crystal, space group, system, method, remark, result
CoPdSb2, P-3m1, -, HSE06, doubtful: it includes the strain energy of another functional's geometry, formation energy -0.25 eV per atom
TiSnS3Se, -, "neutral Sn vacancy in a sheet, 36-atom cell, from the pure elements", r²SCAN, -, formation energy 2.82 eV
Pt2AuCu, P63/mmc, "(11-20) surface plane, 6.9 Å film", r²SCAN, -, work function 4.83 eV
CaPt5Sb, P-1, "antimony-site indium, 1 in 6", SevenNet-l3i5 (machine-learned potential), -, substitution energy 0.10 eV
Ca3CrN3, Cmcm, "(001) surface plane, 12.5 Å film", HSE06, -, ionization potential 3.45 eV
Sr2Pt4CuAl3, P-4m2, -, r2SCAN+rVV10+SOC, -, density of states within about 0.4 eV of the Fermi level 0.430 states/eV per atom
Sr2MgZnBi4, I-4m2, -, PBEsol, -, volume 29.6 Å³ per atom
alpha-MnMoO4, C2/m, "Co substituting for Mn (site 2 of 2), 1 in 4", r2SCAN+rVV10, not the ground state, computed widest gap near the Fermi level 1.021 eV; computed gap between filled and empty levels 1.021 eV